DFT results

Calculations on CsTaF6 (space group Iba2) (no spin) with DFT-r2SCAN yield a density of 4.34 g/cm³ and a cohesive energy of 5.26 eV/atom.
Calculations on IrO$_{4}$Pt (space group Fdd2, #43) with DFT-PBEsol yield a density of 11.79 g/cm³ and a states at Fermi level of 0.36 per eV per atom.
With DFT-PBEsol, we obtain for LiNi$_{2}$Sn$_{3}$ (space group P-6m2, #187) a density of 7.30 g/cm³ and a states at Fermi level of 0.37 per eV per atom.
Calculations on Mg5Cd3Ta4O18 (space group P3) with r²SCAN+rVV10 yield a density of 7.08 g/cm³ and a cohesive energy of 6.03 eV/atom.